DFT results

formula & space group & theory & result \\
\hline
ReMo₃S₄Se₄ & P-6m2 & PBE+D3(BJ) & ΔH$_{f}$ -0.69 eV per atom \\
NiCu & #164 & DFT (LDA) & magnetization M 0.18 μB/atom \\